Simulation summary

formula & case & method & remark & binding energy to the surface (negative if bound) [eV] \\
\hline
HfCp2Me2 adsorbed on diamond(100)-(2×1), with one H on each dimer atom & coverage 0.99 per nm², intact & r²SCAN+rVV10 & not checked against measurements & -0.62 \\
H$_2$ over fluorinated c-In$_2$O$_3$(111) (bixbyite, 10.1 F per nm²) & coverage 0.56 per nm², intact & r²SCAN+rVV10 & not checked against measurements; one of several forms of this termination & -0.19 \\